Simulation summary

RPBE//rev-vdW-DF2 predicts that an adlayer of SiF on Si/Ti-terminated Ti5Si3(0001) (1.44 nm² cell) (remark: not checked against measurements) has a mean formation energy per adsorbate (9.7 per nm², against HF(g), SiH4(g) and H2(g)) of -1.02 eV, a mean formation energy per adsorbate (12.5 per nm², against HF(g), SiH4(g) and H2(g)) of -0.86 eV, a mean formation energy per adsorbate (13.2 per nm², against HF(g), SiH4(g) and H2(g)) of -0.80 eV and a mean formation energy per adsorbate (14.6 per nm², against HF(g), SiH4(g) and H2(g)) of -0.70 eV. optB88-vdW//rev-vdW-DF2 predicts that adsorbed CH₃C on the Al/Ru-terminated (110) surface of RuAl (supercell area of 1.01 nm²) (remark: not checked against measurements; a forced packing, past saturation; lies above a mixture of thinner and denser layers in rev-vdW-DF2) has a mean formation energy per adsorbate (10.9 per nm², against CH4(g) and H2(g)) of 2.20 eV. rev-vdW-DF2 gives an adlayer of atomic Cu on Al/Cu-terminated θ-CuAl2(101) (supercell area of 1.41 nm²) (remark: not checked against measurements) a mean formation energy per adsorbate (0.7 per nm², against Cu(s)) of 0.00 eV. RPBE//rev-vdW-DF2 predicts that an adlayer of CuCp on Al/Cu-terminated η2-CuAl(001) (axes b < c < a) (supercell area of 1.23 nm²) (remark: not checked against measurements) has a mean formation energy per adsorbate (0.8 per nm², against Cu(s), CH4(g) and H2(g)) of 6.39 eV, a mean formation energy per adsorbate (1.6 per nm², against Cu(s), CH4(g) and H2(g)) of 6.51 eV, a mean formation energy per adsorbate (2.4 per nm², against Cu(s), CH4(g) and H2(g)) of 6.57 eV, a mean formation energy per adsorbate (3.2 per nm², against Cu(s), CH4(g) and H2(g)) of 6.66 eV, a mean formation energy per adsorbate (4.1 per nm², against Cu(s), CH4(g) and H2(g)) of 7.10 eV and a mean formation energy per adsorbate (4.9 per nm², against Cu(s), CH4(g) and H2(g)) of 7.39 eV. rev-vdW-DF2 gives C-covered Ni₂Al₃(101̄1) surface with Al termination (atomic C adlayer) (supercell area of 1.21 nm²) (remark: not checked against measurements; the surface itself rearranges; lies above a mixture of thinner and denser layers in rev-vdW-DF2) a mean formation energy per adsorbate (5.8 per nm², against CH4(g) and H2(g)) of 1.82 eV and a mean formation energy per adsorbate (8.3 per nm², against CH4(g) and H2(g)) of 1.96 eV. RPBE//rev-vdW-DF2 gives an adlayer of atomic Zr on Al-terminated D023-ZrAl3(110) (1.47 nm² cell) (remark: not checked against measurements) a mean formation energy per adsorbate (0.7 per nm², against Zr(s)) of 0.34 eV, a mean formation energy per adsorbate (9.5 per nm², against Zr(s)) of 0.04 eV, a mean formation energy per adsorbate (10.9 per nm², against Zr(s)) of 0.05 eV, a mean formation energy per adsorbate (13.6 per nm², against Zr(s)) of 0.08 eV and a mean formation energy per adsorbate (16.3 per nm², against Zr(s)) of 0.18 eV. rev-vdW-DF2 gives adsorbed CN on the (100) surface of rhodium (supercell area of 1.16 nm²) (remark: lies above a mixture of thinner and denser layers in rev-vdW-DF2) a mean formation energy per adsorbate (7.7 per nm², against CH4(g), NH3(g) and H2(g)) of 1.97 eV, a mean formation energy per adsorbate (11.2 per nm², against CH4(g), NH3(g) and H2(g)) of 2.67 eV and a mean formation energy per adsorbate (12.0 per nm², against CH4(g), NH3(g) and H2(g)) of 2.86 eV. RPBE//rev-vdW-DF2 predicts that CN/NiAl(100) adlayer system with Al termination (supercell area of 1.0 nm²) (remark: not checked against measurements) has a mean formation energy per adsorbate (9.0 per nm², against CH4(g), NH3(g) and H2(g)) of 2.67 eV.